* PtPdGeSi (Pmn21, no. 31), (100) slab, 3.6 Å film: DFT (LDA) workfunction 4.94 eV